DFT results

When gaseous TiCl2(OtBu)⁺ (singlet, cation of: (tert-butoxo)dichlorotitanium) is calculated with ωB97X-D3(BJ), the zero point energy (ZPE) is 3.525 eV.

We ran ωB97X-D3(BJ) on gaseous Ge(OEt)4 (name: tetraethoxygermane) and found that its zero point energy (ZPE) is 7.769 eV.

We ran ωB97X-D3(BJ) on gaseous H2NCH2CH2NH2 (name: ethylenediamine) and found that its zero point energy (ZPE) is 3.045 eV.

We ran ωB97X-D3(BJ) on gaseous [(MgBr2)2]⁻ (doublet, rearranged, anion of: magnesium dibromide dimer) and found that its zero point energy (ZPE) is 0.136 eV, its lowest harmonic vibrational frequency is 51 cm⁻¹ and its harmonic wavenumber of the highest-frequency mode is 427 cm⁻¹.

When gaseous SnH3(NH2)⁺ (doublet, cation of: amidotrihydridotin) is calculated with ωB97X-D3(BJ), the zero point energy (ZPE) is 1.208 eV, the lowest harmonic vibrational frequency is 50 cm⁻¹ and the harmonic wavenumber of the highest-frequency mode is 3549 cm⁻¹.

When gaseous TaF5(CO) (name: carbonylpentafluorotantalum) is calculated with ωB97X-D3(BJ), the zero point energy (ZPE) is 0.507 eV, the lowest harmonic vibrational frequency is 74 cm⁻¹ and the harmonic wavenumber of the highest-frequency mode is 2327 cm⁻¹.

When gaseous Si(CF3)3 (name: tris(trifluoromethyl)silicon) is calculated with ωB97X-D3(BJ), the zero point energy (ZPE) is 1.182 eV.

When gaseous CBrI2 (name: bromodiiodomethyl radical) is calculated with ωB97X-D3(BJ), the zero point energy (ZPE) is 0.139 eV.

When gaseous Si(NMe2)(OH)⁺ (doublet, cation of: (dimethylamido)(hydroxo)silicon) is calculated with ωB97X-D3(BJ), the zero point energy (ZPE) is 2.666 eV.

When gaseous WCl2Br (name: bromodichlorotungsten) is calculated with ωB97X-D3(BJ), the zero point energy (ZPE) is 0.085 eV.

When gaseous AlOCl2⁻ (singlet, anion of: dichlorooxoaluminium) is calculated with ωB97X-D3(BJ), the zero point energy (ZPE) is 0.160 eV.

When gaseous GaMe2(NiPr2)⁻ (doublet, anion of: (diisopropylamido)dimethylgallium) is calculated with ωB97X-D3(BJ) (remark: the ion is at best metastable), the zero point energy (ZPE) is 7.215 eV.